Computed values

NO on the Co/Si-terminated (100) surface of CoSi; RPBE//rev-vdW-DF2 (remark: the same calculation in rev-vdW-DF2 missed its lab check); surface binding energy of the adsorbate, Eb (negative if bound) -2.09 eV; formation energy taking NH3(g), H2O(g) and H2(g) as reference states 2.01 eV
gas-phase BOF2 fragmenting into BF2 and atomic oxygen; PBE0-D3(BJ)//ωB97X-D3(BJ) (remark: not checked against measurements); bond dissociation energy at 0 K 5.64 eV
amorphous Si3N4 with 4.3 NH2 and 4.3 NH per nm², reaction N-[C3H7Cl2Si]* + MoO2Cl2 → N-MoOCl2(O[C3H7Cl2Si])* at a full inhibitor layer of trichloro(propyl)silane (bound by Si(nPr)Cl3 + H* → SiC3H7Cl2* + HCl; 2.6 per nm²), 1.16 nm² cell; r2SCAN+rVV10 (remark: not checked against measurements; its edge-sharing tetrahedra may be unusually reactive; one patch of a glass that a learned potential made; the slab has a lower form); reaction energy from the separated reactants to the adsorbed products -0.26 eV
the reactant complex of the gas-phase abstraction RhCl(CO)2 + SiCl3 → Rh(CO)2 + SiCl4, doublet; ωB97X-D3(BJ); Rh–Cl distance (bond broken in the reaction) 2.26 Å; Mayer bond index of the Rh-Cl bond that the reaction cleaves 0.95; d(Si–Cl) for the bond formed by the reaction 3.16 Å; bond order (Mayer) of the Si–Cl bond formed on going from reactants to products 0.03
Ge(001) with an overlayer of GeO2, O atom (bonded to 2 Ge at 1.74 to 1.77 Å with an angle of 118°; 4.0 Å into the amorphous GeO2 from the interface) in a stack; hybrid DFT (HSE06) (remark: one small model of the interface); ground-state intrinsic atomic orbital (IAO) charge on the oxygen atom -0.84 e
erbium-doped wurtzite GaN (8.33% of cation sites), zero stress, one Ga44Er4N48 special quasirandom structure (SQS); hybrid DFT (HSE06) (remark: not checked against measurements); static dielectric constant perpendicular to c at fixed strain 9.67; static dielectric constant parallel to c at constant strain, ε∥^S 11.09
cleavage of the Sn–O bond of the tin silicate cluster model Sn(OH)3-OSi(OH)3 by HF2⁻ in water, 1 M etchant, 3 more waters treated explicitly, bond from the metal to the incoming group forms first; r2SCAN-D4/SMD//B3LYP-D4 (remark: this method missed its lab check; the change with temperature is unreliable; the metal has fewer neighbors than in many solids, so may react far more easily than its film; the metal may hold too few waters; ωB97M-V's barriers on metals are below measured ones; forms with a further bridge, which can be much lower, were left out); lg(k/s⁻¹) per bond from Eyring theory at 80 °C and c(etchant) = 1 mol/L 5.4
clean TiN(100) versus amorphous SiO2 with a surface OH density of 4.1 per nm², initial uptake of MoCl5 after the inhibitor acetylacetone (enol) (100 Pa; a full layer wherever it stays), 10 Pa precursor partial pressure; transition-state theory on rev-vdW-DF2//r2SCAN+rVV10 (no better than guessing on published processes) (remark: this method missed its lab check on sticking probabilities; first steps on ideal surfaces, not a film's selectivity; one patch of a glass that a learned potential made; the limits are for a further step that takes 1 s or no time; the slab has a lower form; this approach missed its lab check on selectivity; uptake on SiO2 may be too low; uptake on TiN(100) may be too high); log₁₀ of uptake rate on TiN(100) over SiO2 (lower limit, 250 °C) -4.1; log₁₀ of uptake rate on TiN(100) over SiO2 (lower limit, 400 °C) -6.4; log₁₀ of uptake rate on TiN(100) over SiO2 (lower limit, 550 °C) -7.8; upper bound on log10(r_TiN(100)/r_SiO2) at 250 °C 2.0; upper bound on log10(r_TiN(100)/r_SiO2) at 400 °C 2.5; upper bound on log10(r_TiN(100)/r_SiO2) at 550 °C -1.6
Ti(NMe2)4 adsorbed on bare amorphous InGaZnO4, coverage 0.86 per nm², intact; RPBE-D3//r2SCAN+rVV10 (remark: not checked against measurements; one small patch, and a learned potential made the glass; at best metastable, as a reacted form is lower in r2SCAN+rVV10); adsorption energy, negative when adsorption is favourable -2.98 eV
gaseous Pt(MeCp)Me2⁺, singlet, cation of: dimethyl(methylcyclopentadienyl)platinum; ωB97X-D3(BJ); smallest platinum–carbon internuclear separation (central atom to ligand) 2.031 Å; maximum centre-to-ligand Pt–C distance 2.328 Å; angle subtended at Pt by two C atoms 86 degrees; smallest C-Pt-MeCp angle 134 degrees; largest C-Pt-MeCp angle 135 degrees
a-Si:H (10% H, H12Si108 cell), one Ar atom; transition-state theory on r2SCAN+rVV10 (remark: not checked against measurements; a learned potential made the glass; uncertain by an order of magnitude or more; a real film may be far more permeable); log10 of the permeability coefficient in mol/(m·s·Pa) at infinite dilution and 25 °C, median over 5 simulation cells -85.7; log10 of the permeability coefficient in mol/(m·s·Pa) at infinite dilution and 200 °C, median over 5 simulation cells -59.3; log10 of the permeability coefficient in mol/(m·s·Pa) at infinite dilution and 400 °C, median over 5 simulation cells -45.9
single Mg dopant replacing a host atom 1.9 Å under the Pd(100) surface; RPBE on rescaled rev-vdW-DF2 geometries (remark: the same calculation in rev-vdW-DF2 missed its lab check on pure metals); E_f(Mg_Pd) with respect to solid Mg and Pd -2.22 eV; seg. energy (ref. like site at depth 3.9 Å, negative favors this site) -0.10 eV